First-principles data

HSE06 run on O vacancy near the interface of orthorhombic HfO2(100) on amorphous Al2O3, 5.9 Å from interface 1 on the orthorhombic HfO2 side, site coordinated by 3 Hf (remark: one site in one model; a metastable level; this method missed its lab check; includes rebonding) finished: vertical level for charge 0 → -1 above the VBM of orthorhombic HfO2 = 6.17 eV, Franck-Condon shift in the final state of the 0 → -1 charge transition = 0.87 eV, vertical level for charge -1 → 0 above the VBM of orthorhombic HfO2 = 4.15 eV, Franck-Condon shift in the final state of the -1 → 0 charge transition = 1.16 eV, configuration coordinate displacement ΔQ for the 0/-1 transition = 6.8 amu^½ Å
HSE06 run on O atom in an interstitial position near the boundary between orthorhombic HfO2(100) and amorphous SiO2, depth of 1.2 Å in amorphous SiO2 from interface 1, 2 O neighbor(s) in charge state +2, 1 Hf and 1 Si neighbor(s) in charge state -2 (remark: one site in one model; a metastable level; not converged with the cell's size; this method missed its lab check; includes rebonding) finished: vertical level for charge -1 → -2 above the VBM of orthorhombic HfO2 = 5.66 eV, Franck-Condon shift in the final state of the -1 → -2 charge transition = 3.41 eV, vertical level for charge -2 → -1 above the VBM of orthorhombic HfO2 = 0.37 eV, Franck-Condon shift in the final state of the -2 → -1 charge transition = 1.88 eV, configuration coordinate displacement ΔQ for the -1/-2 transition = 21.0 amu^½ Å